Calculated properties

Task: estimate the r²SCAN result for TiWAl6 (C2/m) (+1% uniaxial strain along [100]).
Answer: mean atomic volume 15.2 Å3/atom